Calculated properties

the (0 0 1) orthorhombic SnTi3 surface (7.1 Å thick film) was studied in GGA-PBE, where its E_surf equals 1.63 J m⁻².